Density: calculated and measured

CsClO4 (Pnma): calculated: r2SCAN meta-GGA 3.32 g/cm³ | lab: 3.327 g/cm³ (298 K)
body-centered cubic Na: calculated: GGA-PBE 1.031 g/cm³; GGA-PBEsol 1.051 g/cm³; r2SCAN meta-GGA 1.01 g/cm³ | lab: 0.968 g/cm³ (bcc, 293 K)
hexagonal Sc3In: calculated: GGA-PBE 4.45 g/cm³; r2SCAN meta-GGA 4.48 g/cm³; r²SCAN+rVV10 4.52 g/cm³ | lab: 4.38 g/cm³ (hexagonal)
orthorhombic BaF2 (Pnma): calculated: r²SCAN0 5.49 g/cm³; GGA-PBEsol 5.559 g/cm³; PBE0 5.36 g/cm³; r²SCAN+rVV10 5.54 g/cm³; r2SCAN meta-GGA 5.43 g/cm³; HSE06 hybrid DFT 5.34 g/cm³; GGA-PBE 5.22 g/cm³ | lab: 5.409 g/cm³ (orthorhombic)